Calculated properties

PBE+U predicts that Cs3Ni2O4 in F222 has a total magnetic moment per atom of 0.1 Bohr magnetons per atom.

PBEsol predicts that NiCoSi<sub>4</sub> in R-3m (-0.75% uniaxial deformation along [0001]) has a mean ε<sub>trans</sub> of 0.182 %.